Calculated properties

When Sn incorporated on the As sublattice (Sn_As) in Cu₃AsS₂Se₂ [Fmm2] (on 1 of 4 sublattice sites) is calculated with r²SCAN+D3(BJ), the DOS within ~0.4 eV of EF is 0.330 states/eV per atom.
When a neutral Sb vacancy defect (Vac_Sb) in Au₄GaSnSb₂ [I4/mmm] (supercell of 32 atoms) is calculated with DFT (LDA), the DOS within ~0.4 eV of EF is 0.438 states/eV per atom.
We ran DFT-PBEsol on Lu incorporated on the La sublattice (Lu_La) (site 2 of 2) in La₃Pt₂Ge₄ [C2/m] (16.7% Lu-doped) and found that its DOS within ~0.4 eV of EF is 0.514 states/eV per atom.
When Cd incorporated on the Au sublattice (Cd_Au) in LaAu₂Ge₂ [I4/mmm] (on 1 of 10 sublattice sites) is calculated with r²SCAN+SOC, the DOS within ~0.4 eV of EF is 0.260 states/eV per atom.
When a neutral Ni vacancy (site 2 of 3) in CoPt6Ni5 [P4/mmm] (48-atom cell) is calculated with DFT-PBEsol, the DOS within ~0.4 eV of EF is 1.425 states/eV per atom, the degree of spin polarisation around EF is -39.08 %, the total spin moment per cell is 29.91 Bohr magnetons and the largest on-site spin moment is 1.987 Bohr magnetons.
We ran OFR2 on Hf₃TaO [R-3m] and found that its DOS within ~0.4 eV of EF is 0.589 states/eV per atom.
We ran DFT-r2SCAN on a neutral S vacancy defect (Vac_S) in In₂S [R-3m] (supercell of 24 atoms) and found that its DOS within ~0.4 eV of EF is 0.342 states/eV per atom.
We ran DFT (LDA) on β-MoB2 [R-3m] and found that its DOS within ~0.4 eV of EF is 0.298 states/eV per atom.
We ran DFT-r2SCAN on Ti3SnN [Cmcm] and found that its DOS within ~0.4 eV of EF is 0.599 states/eV per atom.
When Cu₂ZnAlTe₄ [I-42m] is calculated with DFT-PBEsol, the DOS within ~0.4 eV of EF is 0.441 states/eV per atom.
We ran DFT-HSE06 on Al incorporated on the Si sublattice (Al_Si) in Ge₈SiC [Imm2] (on 1 of 5 sublattice sites) and found that its DOS within ~0.4 eV of EF is 0.081 states/eV per atom.
We ran DFT-PBEsol on YZnGa₅ [P4/mmm] and found that its DOS within ~0.4 eV of EF is 0.343 states/eV per atom.